Simulation summary

## BaSrCa2O2Se2 (P3m1)
r2SCAN+D3(BJ) results
volume: 25.9 Å³/atom

## pyrochlore Cd2Ta2O7
DD-r2SCANH results
theoretical smallest direct gap: 4.656 eV